NbSi2 on CdS(10-10); DFT (r2SCAN); interface energy per unit area 1.51 J/m2
GaSb (110)/AuBr (001) interface; r2SCAN+rVV10; work of separation 0.203 J/m2; shortest interatomic distance across the interface 3.64 angstrom; dipole potential step across the interface 0.129 eV
PtTe2 (0001) contact to tetragonal ZrO2 (101); r2SCAN+rVV10 with HSE06 band edges (remark: this method failed a lab check: a barrier's change between two metals on one substrate); barrier height ΦBn 2.08 eV; barrier height ΦBp 3.61 eV
P-6m2 NbN(10-11) on R-3m Ba3V2O8(0001), fit 3; r2SCAN+rVV10; shortest interatomic distance across the interface 1.99 angstrom; dipole potential step across the interface 3.05 eV
Im-3m Ta(110) on Pnma La2TiO5(001), fit 2; r2SCAN+rVV10 with HSE06 band edges (remark: this method failed a lab check: a barrier's change between two metals on one substrate); barrier height ΦBn 1.08 eV; barrier height ΦBp 4.01 eV
CuSe2 (010)/ZnO (11-20) interface; r2SCAN+rVV10; shortest interatomic distance across the interface 2.56 angstrom; dipole potential step across the interface -0.472 eV
CdS0.3125Se0.125Te0.5625/CdTe on MgSe0.3125Te0.6875(001); HSE06 with spin–orbit coupling; Ec(CdTe) - Ec(CdS0.3125Se0.125Te0.5625) 0.378 eV; Ev(CdS0.3125Se0.125Te0.5625) - Ev(CdTe) -0.389 eV; computed Eg(CdS0.3125Se0.125Te0.5625) 1.23 eV; computed Eg(CdTe) 1.22 eV
Pnma Ir2Si(100) on Amm2 BaTiO3(100); r2SCAN+rVV10; shortest interatomic distance across the interface 2.03 angstrom; dipole potential step across the interface 0.0378 eV
Pd (111)/rhombohedral MoS2 (0001) interface; r2SCAN+rVV10 (remark: this method failed a lab check: work of separation); work of separation 1.39 J/m2
Al (100) contact to SrSe (100); r2SCAN+rVV10 with HSE06 band edges (remark: this method failed a lab check: a barrier's change between two metals on one substrate); barrier height ΦBn 1.14 eV; barrier height ΦBp 1.80 eV
film of monoclinic Al2O3 (100) on CoAsS (100), lattice match 2; r2SCAN+rVV10 with HSE06 band edges; Ev(Al2O3) - Ev(CoAsS) -1.80 eV; Ec(Al2O3) - Ec(CoAsS) 3.05 eV
Li (111)/RuGa2 (001) interface, lattice match 2; r2SCAN+rVV10 (remark: this method failed a lab check: work of separation); work of separation 1.98 J/m2
Al (100)/ZnSiN2 (010) interface; r2SCAN+rVV10 (remark: this method failed a lab check: work of separation); work of separation 1.85 J/m2
Pa-3 RuS2(100) on P42/nmc ZrO2(001); r2SCAN+rVV10; work of separation 0.959 J/m2; shortest interatomic distance across the interface 2.13 angstrom; dipole potential step across the interface -0.386 eV
Ta2C (0001) contact to CaNb2O6 (010); r2SCAN+rVV10 with HSE06 band edges (remark: this method failed a lab check: a barrier's change between two metals on one substrate); barrier height ΦBn 1.03 eV; barrier height ΦBp 4.25 eV
film of GaSb (100) on tetragonal BaTiO3 (100); r2SCAN+rVV10 with HSE06 band edges; Ev(GaSb) - Ev(BaTiO3) 3.47 eV; Ec(GaSb) - Ec(BaTiO3) 0.798 eV